Simulation summary

KLaMgMoO6 (P21/m) was studied in DFT-r2SCAN, where its formation energy equals -2.81 eV per atom. As1 Co1 Mn1 (Pnma, no. 62) was studied in DFT-r2SCAN, where its formation energy equals -0.28 eV per atom. Within DFT-r2SCAN, Cl7 K3 (C2/m, no. 12) is found to have a volume of 32.5 Å³ per atom. HfPtGe (Pnma) was studied in r2SCAN+rVV10, where its density equals 14.86 g/cm³, its energy above competing phases equals 77 meV/atom, its cohesive energy equals 6.60 eV/atom and its states at Fermi level equals 0.051 per eV per atom. K2SnS3 (C2/m) was studied in DFT-r2SCAN, where its formation energy equals -1.09 eV per atom. MgAu3 (I4/mmm) was studied in DFT-PBE, where its density equals 14.38 g/cm³, its cohesive energy equals 3.07 eV/atom and its states at Fermi level equals 0.26 per eV per atom. Within DFT-PBE, brannerite-type thorium titanate is found to have a density of 5.96 g/cm³, an energy above competing phases of 0 meV/atom and a cohesive energy of 7.28 eV/atom. Experimentally, it has a density of 6 g/cm³ (β, brannerite, single crystal, directly measured). Within r2SCAN+rVV10, Be4 F1 Mn1 N4 (I-4, no. 82) is found to have a net magnetic moment of 0.20 μB per atom. Br3 Hf1 N3 Ti2 (Pmmn, no. 59) (gap: HSE06, wavelength: 589, thickness: 500) was studied in an independent-particle absorption spectrum (PBE, shifted to HSE06's gap), where its computed height of the onset of absorption above the band gap equals 0.02 eV, its spread of the onset of absorption between polarisations equals 1.78 eV, its absorption coefficient at 589 nm equals 5.87 per μm and its limiting solar efficiency of a film 500 nm thick equals 31.0 %. Within DFT-PBE, Ac2 Ba1 P2 (P4/nmm, no. 129) is found to have a volume of 38.0 Å³ per atom. Dy1 Pb1 Pt4 (F-43m, no. 216) was studied in DFT-r2SCAN, where its volume equals 18.6 Å³ per atom. Ga4 Mn6 Pt9 (C2/m, no. 12) was studied in DFT-r2SCAN, where its largest atomic moment equals 4.02 μB and its lead of parallel spins over the best other order equals -131 meV per magnetic atom. As1 Cu1 N1 U1 (P4/nmm, no. 129) was studied in DFT-r2SCAN, where its largest atomic moment equals 1.13 μB, its magnetisation equals 0.21 T, its size of the spin polarisation at Fermi level equals 72 % and its lead of parallel spins over the best other order equals 24 meV per magnetic atom. RbLi3BeO3 (P21) was studied in DFT-r2SCAN, where its net magnetic moment equals 0.00 μB per atom. Within DFT-PBE, Mg4 O5 Pd1 (C2/m, no. 12) is found to have a computed least direct gap of 0.57 eV. Within DFT-r2SCAN, AlSiSe3 (R-3) is found to have an electronic permittivity by r2SCAN of 6.99. Within DFT-PBE, Y4B7C9 (Pm) is found to have a formation energy of -0.40 eV per atom. Cs3TlTeS (Pmn21) was studied in DFT-PBE, where its density equals 4.63 g/cm³, its energy above competing phases equals -27 meV/atom and its cohesive energy equals 2.50 eV/atom. Cs2 O4 Pt1 (I4/mmm, no. 139) was studied in r2SCAN+rVV10, where its largest atomic moment equals 0.46 μB, its magnetisation equals 0.00 T and its lead of parallel spins over the best other order equals -3 meV per magnetic atom. PbSn2IF5 (Cm) was studied in optB86b-vdW, where its formation energy equals -2.10 eV per atom. Rb2Pb(TeO3)2 (R-3m) was studied in GW (G0W0@HSE06), where its computed band gap equals 4.78 eV. Na2 O3 Tc1 (C2/m, no. 12) was studied in DFT-r2SCAN, where its computed least direct gap equals 2.12 eV. Within DFT-r2SCAN, Co1 Ni1 Ta4 (I422, no. 97) is found to have a bulk modulus of 235 GPa. Within DFT-PBE, B1 Ce1 Co4 (P6/mmm, no. 191) is found to have a formation energy of -0.31 eV per atom.